Simulation summary

CuBiO3 (#14) | HISS | computed Eg (direct): 2.615 eV
FeCo5Ga6 (#12), substitutional Cd impurity at the Ga site (next to 6 Co and 2 Fe), 1 in 12 | DFT-HSE06 | ΔE_sub: 1.99 eV
Cs2NbCl4I2 (#139), (100)-oriented surface, 15.4 Å film | DFT-r2SCAN | mean distance to the closest neighbouring atom: 2.793 Å | film thickness (nucleus to nucleus): 15.09 Å | minimum interatomic distance: 2.386 Å
GaB2P2Sb (#156), (11-20)-oriented surface, 9.0 Å film | DFT (LDA) (remark: doubtful: it includes the strain energy of another functional's geometry) | surface energy: 0.96 J/m²
Mg3Rh2Zn4 (#12) | PET-OMat-S (machine-learned potential) | V/N: 15.4 Å^3/atom
AuCuSi (#216), (110)-oriented surface, 6.1 Å film | vdW-DF3-opt1 | electronic density of states near the Fermi level (within about 0.2 eV): 0.412 states/eV per atom
Mn2Ga2Sn, (0001) surface slab, about 15 Å thick (on the ordered crystal's own axes), with Pb for the outermost Ga | PBEsol+DMFT | maximum PM-phase persistent d-shell moment: 2.896 μB | maximum instantaneous local moment of a d shell: 3.194 μB
CsAcS2 (#166) | DFT-HSE06 | computed widest band gap in the vicinity of the Fermi level: 3.590 eV | computed ε(lowest unoccupied) − ε(highest occupied): 3.590 eV
SrPd2Ga (#194), (10-10)-oriented surface, 7.5 Å film | SOGGA (remark: doubtful) | electronic density of states near the Fermi level (within about 0.2 eV): 0.315 states/eV per atom
Y2Rh2Zn (#71), (010)-oriented surface, 11.6 Å film | HISS | electronic density of states near the Fermi level (within about 0.2 eV): 0.365 states/eV per atom
WGeSi (#99), substitutional Ga impurity at the Si site (next to 1 Ge, 4 Si and 5 W), 1 in 16 | DFT-r2SCAN | lattice parameter a: 3.269 Å | c: 16.04 Å | mean dopant–neighbour distance over the 10 closest atoms: 2.660 Å | atomic volume change ΔΩ/Ω0: 0.321 %
HgZn4Te5 (#44), (100)-oriented surface, 4.3 Å film | DFT-PBEsol | surface energy: 0.25 J/m²
FeCo2Ni2 (#107), (110)-oriented surface, 7.0 Å film | DFT-HSE06 (remark: doubtful: it includes the strain energy of another functional's geometry) | surface energy: 1.66 J/m²
A15 Nb3Si (Pm-3n), Bi substituting for Si, 25% Bi | DFT-HSE06 | electronic density of states near the Fermi level (within about 0.4 eV): 0.817 states/eV per atom
CaPd2SiP (I4mm), neutral Si-on-Pd antisite, 25-atom cell, from the pure elements | DFT-PBEsol | formation energy: 1.57 eV
RbCuO2 (#63), (100)-oriented surface, 4.9 Å film | DFT (LDA) | E_vac − E_CBM: 2.35 eV